Calculated properties

When Pt3TiS6Se2 in P3m1, No. 156 is calculated with PBEsol (remark: doubtful: it includes the strain energy of another functional's geometry), the ΔHf is -0.66 eV atom⁻¹.